First-principles data

Compound & Symmetry & System & Method & Remark & Result & observed \\
\hline
CsCl-type ZrZn & - & - & DFT (r2SCAN) & - & density 7.09 g/cm³; energy above competing phases -29 meV/atom; cohesive energy 3.90 eV/atom; states at Fermi level 0.16 per eV per atom & - \\
rhombohedral ordered ZnSe₀.₇₅S₀.₂₅ & R3m, rhombohedral & - & DFT (r2SCAN) & - & energy of formation -0.87 eV/atom & - \\
triclinic NaPO₃ & P1̄, triclinic & - & DFT (r2SCAN) & - & density 2.69 g/cm³; energy above competing phases -71 meV/atom; cohesive energy 5.00 eV/atom & NaPO3 (amorphous): density = 2.484 g/cm³ (293 K, glass) \\
tetragonal Ag₂InGaTe₄ & I4̄, tetragonal & - & DFT (r2SCAN) & - & bulk modulus 44 GPa & - \\
wurtzite CdTe & P63mc & - & r2SCAN+rVV10 & - & energy of formation -0.51 eV/atom & CdTe (F-43m): formation enthalpy = -102 kJ/mol, or -0.529 eV/atom (298 K) \\
cubic RbAlO₂ & Fd3̄m, cubic & - & AFQMC on cohesion (against r2SCAN) & - & correction by AFQMC to the cohesive energy 0.01 eV per atom & - \\
ZrMo3B2C2 & Amm2 & - & DFT (r2SCAN) & - & energy of formation -0.49 eV/atom & - \\
monoclinic Y₂MnFeO₆ & P2₁/c, monoclinic & - & DFT (r2SCAN) & - & volume 11.2 Å³/atom & - \\
tetragonal ordered ZnSe₀.₂₅S₀.₇₅ & I4̄2m, tetragonal & - & the RPA on the bulk modulus (on r2SCAN's orbitals) & - & bulk modulus by the RPA 76 GPa & - \\
monoclinic Dy₄Mg₃Co₂ & P2/m, monoclinic & - & DFT (r2SCAN) & - & bulk modulus 48 GPa & - \\
tetragonal MgAu₂SnS₄ & P4̄, tetragonal & - & DFT (r2SCAN) & - & energy of formation -0.56 eV/atom & - \\
tetragonal MnFe₂Co₃ (001) & P4/mmm, tetragonal & - & DFT (r2SCAN) & - & surface energy 2.38 J/m2 & - \\
tetragonal YCo₂B₂ (116) & I4/mmm, tetragonal & non-spin-polarized & DFT (r2SCAN) & - & surface energy 2.31 J/m2 & - \\
triclinic MnC₄N₄H₂₀Te₂ & P1̄, triclinic & - & the RPA on the spins' coupling (on r2SCAN+U's orbitals) & too small to rank the orders & lead of parallel spins by the RPA -1 meV per magnetic atom & - \\
hexagonal Y₃Sc₂Sb₃ & P6₃/mcm, hexagonal & - & DFT (r2SCAN) & - & largest atomic moment 0.43 μB; magnetisation 0.09 T; size of the spin polarisation at Fermi level 0.00 %; lead of parallel spins over the best other order 4 meV per magnetic atom & - \\
trigonal Mn₂Co₃Al & P3̄m1, trigonal & - & DFT (r2SCAN) & - & shear modulus 117 GPa; Young's modulus 294 GPa & - \\
tetragonal Ag₂HgGeSe₄ & I4̄2m, tetragonal & - & r2SCAN+rVV10 & - & density 6.40 g/cm³; energy above competing phases 23 meV/atom; cohesive energy 2.96 eV/atom & - \\
monoclinic Sb₂O₅ & C2/c, monoclinic & - & hybrid DFT (HSE06) & - & theoretical band gap 2.33 eV & Sb2O5 (phase not stated): band gap = 3.0 eV (anodic passive film on the metal) \\
rhombohedral BaAl₂As₂O₇ & R32, rhombohedral & - & DFT (r2SCAN) & - & shear modulus 26 GPa; Young's modulus 68 GPa & - \\
Ta6Co16Ge7 & Fm-3m & - & DFT (r2SCAN) & - & shear modulus 117 GPa; Young's modulus 299 GPa & - \\
palmierite-type Sr₃(PO₄)₂ & - & - & DFT (r2SCAN) & - & density 4.52 g/cm³; energy above competing phases -48 meV/atom; cohesive energy 5.84 eV/atom & density = 4.53 g/cm³ (trigonal) \\
orthorhombic ScFeGe₂ & Pbam, orthorhombic & - & DFT (r2SCAN) & - & shear modulus 74 GPa; Young's modulus 180 GPa & - \\
cubic PuSn₃ & Pm3̄m, cubic & - & DFT (r2SCAN) & - & net moment 0.00 μB/atom & - \\
Mg3MoN4 & Pmn21 & - & hybrid DFT (HSE06) & - & theoretical band gap 4.26 eV & - \\